Computed values

Compound	Symmetry	Case	Theory	Remark	Result	measured
B2 VRu	-	-	LDA	-	DOS within ~0.2 eV of EF 1.557 states/eV per atom; average vF 3.130 10⁵ m/s; Hill-averaged shear modulus GH 87.42 GPa; E_Hill 238.3 GPa; elastic modulus C11 370.2 GPa; elastic modulus C12 249.0 GPa	-
C2Cl4N3P	Cmcm	[001] axis strained uniaxially by -2%	r2SCAN+D3(BJ)	doubtful	electron band mass 3.81 m0	-
MnNi8Cu2	C2/m	-	PET-OMat-S (machine-learned potential)	-	mean atomic volume 11.1 Å³/atom	-
Ag3CuBr8	R-3m	under 1 GPa	PBEsol+DMFT	-	highest long-lived on-site d-electron moment in the paramagnetic (PM) phase 0.002 μB; maximum equal-time d-shell moment 0.215 μB; quasiparticle mass renormalisation 1.000	-
Rb2TeCl4I2	I4/m	-	HSE06	-	computed energy band gap 2.73 eV	-
chalcopyrite ZnSiAs2	-	[001] axis strained uniaxially by +2.4%	r2SCAN	-	computed energy band gap 1.49 eV	unstrained ZnSiAs2 (chalcopyrite, I-42d): band gap 1.7 eV (300 K, direct)
NaBaVF6	P312	(0001) biaxial strain, ε = -1%	PBEsol	-	largest single-site spin moment (m_max) 1.796 μB; energy relative to the unstrained structure 0.973 meV atom⁻¹; average in-plane normal stress (+ tensile, − compressive) -0.643 GPa	-
Hg4MnSe4Te	I-4	-	PBEsol	-	lowest ω_opt(Γ) (< 0 if imaginary) 22.80 cm^-1	-
MgHgZn2Te4	Amm2	(010) biaxial strain, ε = +2%	HSE06	-	mean atomic volume 32.5 Å³/atom	-
CuS2C2O6F6	P-1	-	r2SCAN+D3(BJ)	-	largest single-site spin moment (m_max) 0.743 μB	-
CsBaP	F-43m	-	r2SCAN	-	hole effective mass (harmonic mean over directions) 1.072 m0; median photon energy hν for optical transitions 3.519 eV	-
Ag4Ge	P4/nbm	-	PBEsol	-	reflectivity at 589 nm 65.97 %; imaginary part of the refractive index at 193 nm 1.539	-
InB3N4	Amm2	-	PET-OMat-S (machine-learned potential)	-	Hill-averaged shear modulus GH 72.86 GPa; E_Hill 191.2 GPa; νH 0.312; longitudinal wave speed cL in a polycrystal 7.967 km/s; transverse elastic wave velocity in the polycrystal 4.165 km/s; θD from elastic constants 642.9 K	-
NaUO4	R-3m	(0001) biaxial strain, ε = +2.4%	r2SCAN	-	lowest ω_opt(Γ) (< 0 if imaginary) 116.8 cm^-1	-
GeH8	I-4m2	under 1 GPa	rev-vdW-DF2	doubtful: two programs disagree under rev-vdW-DF2	hole effective mass (harmonic mean over directions) 2.309 m0	-
In2Bi3Sb	P-6m2	-4.5% uniaxial strain along [0001], other dimensions held	SCAN	-	computed energy band gap 0.00 eV	-